Mn_Rh at the Σ5 (310)[001] STGB of CsCl-type RhAl, Γ = 1/0.84 atoms/nm² | GGA-PBEsol (remark: not checked against measurements) | energy change on moving the solute from a substitutional site in bulk RhAl to the most stable segregation site 0.05 eV